DFT results

Compound  Symmetry  Case  Method  Remark  Result
quartz (silicon(IV) oxide)  P3<sub>2</sub>21  Mg–H defect pair (Mg<sub>Si</sub>–H<sub>i</sub>), minimum-energy configuration at every charge state  DFT-r2SCAN  not checked against measurements  minimum eigenvalue of the elastic dipole tensor P(q = -1), electron chemical potential at the VBM (positive for a defect that expands the host) 0.3 eV; median eigenvalue of P<sub>ij</sub> for q = -1 and E<sub>F</sub> = E<sub>v</sub> (positive = lattice expansion) 2.4 eV; most positive principal value of the elastic dipole tensor for charge state -1, Fermi level pinned at the VBM (positive for an expansive defect) 9.5 eV
amorphous HfO<sub>2</sub> surface at a coverage of 6.7 OH per nm²  -  O atom (bonded to C; one of 2 alike) of intact adsorbed Co(CO)3(NO), surface concentration Γ = 0.84 nm⁻²  r²SCAN on r²SCAN+rVV10 geometries  one small patch, and a learned potential made the glass  initial-state Bader charge of O (no core hole) -1.13 e; range of initial-state O 1s core-level shifts among like atoms (max − min) 0.15 eV